CH3COOH(ads) on clean Ni(111), molecularly adsorbed at 1.20 per nm² by vdW-DF2 (remark: the same calculation in r2SCAN+rVV10 missed its lab check) => adsorption energy (negative if bound) -0.52 eV
reaction Ti(Cp)* + H* → Ti* + CpH* on Si-terminated C54-TiSi2(111) by optB88-vdW//rev-vdW-DF2 (remark: this method puts whole depositions too far uphill) => reaction energy (each species adsorbed separately) 2.06 eV